Simulation summary

| Compound | Space group | System | Theory | Interatomic distance d_C–O from the defect C, averaged over 2 adjacent O atoms [angstrom] |
|---|---|---|---|---|
| monoclinic HfO2 | P21/c, No. 14 | pair made of Mg substituting for Hf and C substituting for O, net charge +1, oxygen site of coordination number 3, defect symmetry C1 | PBEsol at r²SCAN's lattice | 1.422 |